Computed values

We ran PBE on Ge₅Se₂SnTe₄ [Cm] and found that its hole eff. mass (directional harmonic avg.) is 0.224 mₑ.